Simulation summary

Calculations on ZrNb2Os in P42/mmc, #131 (wavelength: 633, thickness: 10) with DFT-r2SCAN yield a C*ab of 2, a solar absorptance of a flat surface of 33 %, a daylight transmittance at a film thickness of 10 nm of 11 %, a hyperbolic bandwidth of 0.00 eV, a variation of reflectance R with polarisation at 633 nm of 7 points and a volume-normalized absorption cross-section of a small spherical particle in water, averaged over λ = 400–700 nm of 9.1 μm² per μm³.